{"formula": "Ag2 Hg1 Sc3", "sg": "P4/mmm, tetragonal", "xc": "PET-OMat-S (machine-learned potential)", "bulk modulus [GPa]": 77}
{"formula": "Na3N", "sg": "Pm-3m", "xc": "PBEsol", "bulk modulus [GPa]": 23}
{"formula": "magnesium metaphosphate", "sg": "P-31m, trigonal", "case": "same cell size and shape as MgAs2O6", "xc": "vdW-DF2", "bulk modulus [GPa]": 68}
{"formula": "RuNi2Ga", "sg": "P4/mmm", "xc": "r2SCAN", "remark": "doubtful", "bulk modulus [GPa]": 201}
{"formula": "Cd8 Cu3 Ir1", "sg": "Pm-3m, cubic", "case": "same cell size and shape as Cu3IrIn8", "xc": "PET-OMat-S (machine-learned potential)", "bulk modulus [GPa]": 58}
{"formula": "Al4 Sb2 Se1 Sn1", "sg": "I-42m, tetragonal", "xc": "PBEsol", "bulk modulus [GPa]": 52}
{"formula": "Ag2 Ga2 Sc1 Sr1", "sg": "P-3m1, trigonal", "xc": "SevenNet-l3i5 (machine-learned potential)", "bulk modulus [GPa]": 53}
{"formula": "Cu2 Ge1 Sb2 Si1 Ti2", "sg": "P-4m2, tetragonal", "xc": "HSE06", "bulk modulus [GPa]": 107}
{"formula": "Pd12CoSn3", "sg": "P4/mmm", "xc": "MACE-MPA-0 (machine-learned potential)", "bulk modulus [GPa]": 148}
{"formula": "SbGaO2S", "sg": "P4mm", "xc": "LDA", "bulk modulus [GPa]": 113}
{"formula": "Ba1 In3", "sg": "Pm-3m, cubic", "xc": "WC", "bulk modulus [GPa]": 33}
{"formula": "cubic Laves phase HfNi2", "xc": "HSE06", "bulk modulus [GPa]": 187}
{"formula": "FeNi5", "sg": "Cmmm", "xc": "SevenNet-l3i5 (machine-learned potential)", "bulk modulus [GPa]": 195}
{"formula": "Ag5 Pt2", "sg": "I4/mmm, tetragonal", "xc": "r2SCAN", "bulk modulus [GPa]": 135}
{"formula": "A-type yttrium(III) oxide", "xc": "sX-LDA", "bulk modulus [GPa]": 175, "expt.": "Y2O3 (cubic, Ia-3): bulk modulus = 150 GPa"}
{"formula": "half-Heusler TiPdGe", "xc": "r2SCAN", "bulk modulus [GPa]": 149}
{"formula": "MoCr3Al2C2", "sg": "P3m1", "xc": "SevenNet-l3i5 (machine-learned potential)", "bulk modulus [GPa]": 165}
{"formula": "Mo1 Re4 Ta2", "sg": "C2/m, monoclinic", "xc": "r2SCAN", "bulk modulus [GPa]": 313}
{"formula": "Al1 In2 Mn5", "sg": "I4/mmm, tetragonal", "xc": "PBEsol", "bulk modulus [GPa]": 142}
{"formula": "C7H4Br2Se", "sg": "P21/m, monoclinic", "xc": "r2SCAN+D3(BJ)", "bulk modulus [GPa]": 12}
{"formula": "La1 Rb1 Se2", "sg": "R-3m, rhombohedral", "xc": "PBEsol+D3", "bulk modulus [GPa]": 37}
{"formula": "Hf1 La2 Sn2", "sg": "Immm, orthorhombic", "xc": "HSE06", "bulk modulus [GPa]": 68}
{"formula": "As1 Bi2 Ge8 P3", "sg": "Pm, monoclinic", "xc": "MACE-MPA-0 (machine-learned potential)", "bulk modulus [GPa]": 57}
{"formula": "Al3 In1 S1 Te5", "sg": "Cm, monoclinic", "case": "same cell size and shape as InSb3STe5", "xc": "r2SCAN+rVV10", "remark": "doubtful: a control may not isolate what it is meant to, or may not be quite as described", "bulk modulus [GPa]": 15}
{"formula": "Al3 Cu1 Ir1 Ni1 Y3", "sg": "P-62c, hexagonal", "xc": "SevenNet-0 (machine-learned potential)", "bulk modulus [GPa]": 94}
{"formula": "S1 Se2 Te3 Zn6", "sg": "Pmm2, orthorhombic", "xc": "r2SCAN", "bulk modulus [GPa]": 58}
{"formula": "Cu1 Mn3 Ni7 Pt1", "sg": "Pmmm, orthorhombic", "xc": "PBEsol", "bulk modulus [GPa]": 202}
{"formula": "As1 Ga1 In1 N1", "sg": "Pmm2, orthorhombic", "xc": "MACE-MPA-0 (machine-learned potential)", "remark": "doubtful: it relaxed to a cell whose proportions differ from the given one's by over 8%", "bulk modulus [GPa]": 74}
{"formula": "CoP2O6", "sg": "P-31m", "xc": "optPBE-vdW", "remark": "not the ground state", "bulk modulus [GPa]": 185}
{"formula": "Sr3Bi2Te6", "sg": "R-3m", "xc": "MACE-MPA-0+D3(BJ) (machine-learned potential)", "bulk modulus [GPa]": 37}
{"formula": "HfGe2SiO8", "sg": "Cmmm", "xc": "MACE-MPA-0 (machine-learned potential)", "bulk modulus [GPa]": 223}
{"formula": "B2 C1 Zr1", "sg": "R-3m, rhombohedral", "xc": "MACE-MPA-0 (machine-learned potential)", "bulk modulus [GPa]": 220}